[PBEsol on HSE06 geometries] ordered Hf₀.₅Zr₀.₅O₂ (Pc, no. 7), W substituting for Hf paired with Si substituting for Hf, polar orthorhombic phase, Hf and Zr in alternate (001) planes, charge +1, spin 1/2, about C1 symmetry, nucleus: Zr with 7 O at 2.05 to 2.26 Å, 3.38 Å from the atom with the most spin (remark: not checked against measurements): ⁹¹Zr quadrupole coupling constant CQ = -21.6 MHz
[PBEsol on HSE06 geometries] monoclinic ZrO₂ (P2₁/c, no. 14), N substituting for O paired with C substituting for O, charge +2, spin 1/2, on the O site with 3 Zr at a mean 2.09 Å and the O site with 3 Zr at a mean 2.09 Å, about C1 symmetry, nucleus: Zr with 5 O at 2.06 to 2.18 Å, 1 N at 2.28 Å and 1 C at 2.29 Å, 2.29 Å from the atom with the most spin (remark: not checked against measurements): ⁹¹Zr quadrupole coupling constant CQ = 31.8 MHz